Calculated properties

tetragonal AgTaF6(001)/cubic In2O3(100) stack; r²SCAN+rVV10 with HSE06 band edges; Ev(AgTaF6) - Ev(In2O3) -0.536 eV; Ec(AgTaF6) - Ec(In2O3) 2.06 eV